{"formula": "intermetallic PtAg3", "sg": "Pm-3m", "case": "(311) surface plane, 6.0 Å film", "xc": "optB88-vdW", "work function Φ [eV]": 4.64}